Calculated properties

formula & case & method & remark & island binding energy per atom with respect to well-separated adatoms (> 0 if bound) [eV] & formation energy per metal atom (reference: bulk metal) [eV] & average binding energy per atom of the supported cluster, free-atom reference (positive = bound) [eV] & energy to split into supported clusters of 4 and 2 atoms [eV] & energy to split into supported clusters of 3 and 3 atoms [eV] \\
\hline
a 6-atom Ag cluster on bare cubic TaN(100), distorted & lowest form found, unreacted with the surface & RPBE & the same calculation in r2SCAN+rVV10 missed its lab check; a soft, vacancy-free slab, unlike the real crystal & 0.28 & 0.42 & 1.60 & 0.69 & 0.74 \\